Calculated properties

When Cu2AlBS4 (I-4, tetragonal) is calculated with r2SCAN, the volume per atom is 16 Å^3/atom. We ran r2SCAN on SmTaN2 (Pnma, orthorhombic) and found that its volume per atom is 13 Å^3/atom. We ran r2SCAN on Y3C2 (P-3m1, trigonal) and found that its volume per atom is 21 Å^3/atom. We ran r²SCAN+rVV10 on K3Cu8Te2S4 (C2/m, monoclinic) and found that its volume per atom is 19 Å^3/atom.